purple plague (AuAl2) (Fm-3m) / PBE / density of states within about 0.2 eV of the Fermi level 0.306 states/eV per atom / mean Fermi velocity 10.88 10⁵ m/s / shear modulus (Hill average) 38.32 GPa / Young's modulus (Hill average) 102.5 GPa / elastic constant C11 140.0 GPa / elastic constant C12 87.72 GPa
ReMoS2Se2 (P3m1) / PBEsol / density of states within about 0.2 eV of the Fermi level 0.486 states/eV per atom
ordered Ta0.5Nb0.5Si (#166), on the lattice of TaMoSi2 / PBEsol / density of states within about 0.2 eV of the Fermi level 0.616 states/eV per atom / mean Fermi velocity 5.194 10⁵ m/s
Fe (#225), -0.8% biaxial strain in the (001) plane / PBE (remark: doubtful) / density of states within about 0.2 eV of the Fermi level 1.712 states/eV per atom / mean Fermi velocity 3.549 10⁵ m/s / energy relative to the unstrained cell 1.713 meV/atom / mean in-plane stress, positive in tension -3.628 GPa
Hf2TaC3 (P-3m1) / PBEsol / density of states within about 0.2 eV of the Fermi level 0.231 states/eV per atom / Drude plasma energy (mean over directions) 5.164 eV / Drude plasma energy (in the basal plane) 5.182 eV / Drude plasma energy (along c) 5.128 eV / resistivity times mean free path, ρλ (mean over directions) 13.49 10⁻¹⁶ Ω m² / resistivity times mean free path, ρλ (in the basal plane) 13.37 10⁻¹⁶ Ω m²
InGaTe3 (indium gallium telluride) (#155) / PBE (remark: doubtful) / density of states within about 0.2 eV of the Fermi level 0.082 states/eV per atom
Na3Ag2 (P4/mmm), at 2 GPa / LDA / density of states within about 0.2 eV of the Fermi level 0.269 states/eV per atom
NbCoCu (Imma) / PBEsol / density of states within about 0.2 eV of the Fermi level 1.288 states/eV per atom / spin polarisation near the Fermi level 5.22 % / largest spin moment on one atom 0.199 μB
Ta-W-Mo compound TaW2Mo2 (#42), +2.25% shear strain between [001] and [100] / PBE / density of states within about 0.2 eV of the Fermi level 0.462 states/eV per atom / energy relative to the unstrained cell 2.809 meV/atom / shear stress 2.432 GPa
AgAl (P3m1) / LDA / density of states within about 0.2 eV of the Fermi level 0.284 states/eV per atom / mean Fermi velocity 8.018 10⁵ m/s
SnGeS2Te2 (Pm), at 1.5 GPa / rVV10 / density of states within about 0.2 eV of the Fermi level 0.415 states/eV per atom
TlSe (thallium selenide) (#194), -0.5% biaxial strain in the (0001) plane / PBE / density of states within about 0.2 eV of the Fermi level 0.537 states/eV per atom / mean Fermi velocity 5.417 10⁵ m/s / energy relative to the unstrained cell 0.266 meV/atom / mean in-plane stress, positive in tension -0.287 GPa